{"formula": "niobium monocarbide (NbC)", "sg": "Fm-3m", "case": "Y in solid solution, Δμi ≤ 0 and vacancy E_f ≥ 0 as the only bounds on the rich limits, no limits from other compounds", "xc": "r2SCAN", "remark": "this method missed its lab check; this route is in doubt", "equilibrium Ea for Nb-vacancy-assisted diffusion from the ground-state site, Nb-rich [eV]": 7.95, "activation energy for Nb-vacancy-mediated diffusion at equilibrium under C-rich conditions, referenced to the most stable site [eV]": 7.88}
{"formula": "diniobium nitride (Nb2N)", "sg": "P-31m", "case": "Sc in solid solution, Δμi ≤ 0 and vacancy E_f ≥ 0 as the only bounds on the rich limits, no limits from other compounds", "xc": "RPBE on r²SCAN geometries", "remark": "the same calculation in r2SCAN missed its lab check", "equilibrium Ea for Nb-vacancy-assisted diffusion from the ground-state site, Nb-rich [eV]": 5.70, "activation energy for Nb-vacancy-mediated diffusion at equilibrium under N-rich conditions, referenced to the most stable site [eV]": 4.48}